First-principles data

AlClI₃ adsorbed on the Al/Ir-terminated IrAl(110) surface by RPBE//rev-vdW-DF2 (remark: the same calculation in rev-vdW-DF2 missed its lab check; a bond is so stretched that an adsorbate may be little more than its pieces; some starts fell apart, so it may be short-lived) => formation energy ΔE_f with respect to solid aluminum and gaseous HCl, HI and H₂ -5.36 eV
clean (110) surface of RuAl, N atom (bonded to 3 H, and to Ru of the surface) of intact adsorbed NH3, coverage 1.00 × 10¹⁴ cm⁻² by PBEsol ΔSCF on r2SCAN+rVV10 geometries (remark: its lab check passed, but had no case like this) => nitrogen 1s electron binding energy below the Fermi level after calibration against a single experimental peak 400.20 eV
electron-induced dipolar dissociation of gaseous BF(NH₂)₂ into F⁻ and B(NH₂)₂⁺ by CCSD(T)//ωB97X-D3(BJ) (remark: not checked against measurements) => thermochemical onset at 0 K 9.71 eV
cubic tungsten [Im3̄m], stretched along [110], otherwise unconstrained by r²SCAN => lateral strain in the [001] direction at 1% elongation -0.2 %, lateral strain in the [001] direction at 2.5% elongation -0.5 %, lateral strain in the [001] direction at 5% elongation -1.0 %, lateral strain in the [001] direction at 7.5% elongation -1.4 %, lateral strain in the [001] direction at 10% elongation -1.9 %, lateral strain in the [001] direction at 12.5% elongation -2.4 %
amorphous indium gallium zinc oxide with an atomic ratio of In:Ga:Zn = 1:1:4, Ga atom (neighbours O at 1.83, 1.86 and 1.92 Å; H at 1.56 Å; nearest metal Zn at 2.85 Å; 1.56 Å from the defect) at interstitial H (charge -1; as H on metal; nearest metals Ga at 1.6 Å, Zn at 2.6 Å, Zn at 2.9 Å, Zn at 3.0 Å and Zn at 3.0 Å) by HSE06 ΔSCF on r2SCAN geometries (remark: not checked against measurements; a learned potential made the glass; usually not the lowest form at this charge; without the cell's charged background, about 0.2 eV higher per unit of positive charge) => Ga 2p core-level shift (CLS) from the mean Ga binding energy in the pristine film -0.10 eV
reaction MoH2(EtCp)2(g) + 28/3 O3(g) → Mo(s) + 14 CO2(g) + 10 H2(g) by r2SCAN+rVV10//rev-vdW-DF2 (remark: this method missed its lab check, putting depositions too far uphill) => ΔE_el for the reaction -69.55 eV, ΔG at 200 °C with each gas at 1 bar -79.05 eV, ΔG at 300 °C with each gas at 1 bar -80.77 eV, ΔG at 400 °C with each gas at 1 bar -82.50 eV
the reaction N(CH3)2* + N2H4* → HN(CH3)2* + NH2NH* on N/Ti-terminated TiN(100) by rev-vdW-DF2 (remark: this method missed its lab check; a lower minimum lies just before the saddle; the top lies below the separated reactants or products) => ΔE‡ from the separately adsorbed reactants -0.39 eV
c-silicon, platinum on a lattice site, charge +1, spin 1/2, about C3v symmetry, nucleus: Si with 3 Si at 2.35 to 2.38 Å and 1 Pt at 2.36 Å, 3.93 Å from the atom with the most spin, mean of 3 alike by HSE06 (remark: rough, as it's sensitive to the k-mesh; the isotropic part lacks core polarization) => ²⁹Si isotropic hyperfine coupling constant -3.74 MHz, anisotropic ²⁹Si hyperfine constant b (A∥ = a + 2b) -4.33 MHz
In-Ga-O in the amorphous phase (In:Ga at. ratio 3:1), O atom (bonded to 3 In; 2.72 Å from the defect) at an O vacancy holding one H (charge -1; as H on metal; the missing O was bonded to 3 In and 1 Ga; nearest metals In at 2.1 Å, Ga at 2.2 Å, In at 2.5 Å, In at 2.7 Å and In at 3.7 Å) by LAK on r2SCAN geometries (remark: such values missed their lab check; a learned potential made the glass; it may ionize in a larger cell; metals trap two of the electrons, and in HSE06 such forms are almost never as stable as charge +1) => ¹⁷O quadrupolar coupling constant C_Q 5.19 MHz
low-density a-InGaZnO₄ (ρ = 5.53 g/cm³), O atom (neighbours Zn at 1.87 Å (which has 4 O), Zn at 1.99 Å (5 O), In at 2.02 Å (5 O); 3.66 Å from the defect) at an O vacancy holding one H (charge -1; as H on metal; the missing O was bonded to 1 Ga and 2 Zn; nearest metals Zn at 1.8 Å, Zn at 2.5 Å, Ga at 2.7 Å, Zn at 3.4 Å and Ga at 3.8 Å) by LAK on r2SCAN geometries (remark: such values missed their lab check; a learned potential made the glass; metals trap two of the electrons, and in HSE06 such forms are almost never as stable as charge +1; the sign means little, as η is near 1) => ¹⁷O quadrupolar coupling constant C_Q -3.12 MHz, EFG asymmetry parameter η 0.91
isolated SnO₂(110) slab of 4 cation planes built from the α-PbO₂-like Pbcn phase, hkl relative to a 4.7 Å × 5.7 Å × 5.2 Å cell, unpassivated by PBEsol on r2SCAN+rVV10 geometries (remark: not checked against measurements) => surface energy per unit area (mean of both faces) 1.35 J/m^2, energy difference ΔE relative to the bulk tetragonal rutile (P42/mnm) phase 451.3 meV per cation, ΔE_bulk of the parent crystal vs. rutile (P42/mnm) 42.4 meV per cation, vacuum-level difference ΔE_vac between the two sides (absolute value) 0.00 eV
H interstitial in the (211) twin boundary of WSi₂ with the C11b structure, preferred segregation site, areal solute density 1/0.85 nm⁻² by r²SCAN => minimum H-W distance from the solute 1.86 angstrom, minimum H-Si distance from the solute 1.95 angstrom, net Bader charge of the H solute -0.40 e, site volume of the H solute from Voronoi tessellation 9.6 Å^3